Calculated properties

Fe11Al5O24 in P1 | DFT (r2SCAN) | net magnetization 0.00 μB/atom
La6YPd3 in P6_3mc | DFT (PBE) | net magnetization 0.00 μB/atom
BaNi2Ge2O8 in P-1 | r²SCAN+U | net magnetization 0.00 μB/atom
KAlS2 in I-42d | DFT (PBE) | net magnetization 0.00 μB/atom